perovskite potassium tantalate / SevenNet-l3i5 (machine-learned potential) / minimum optical phonon frequency ω_min at the Γ point (imaginary modes negative) -59.66 cm⁻¹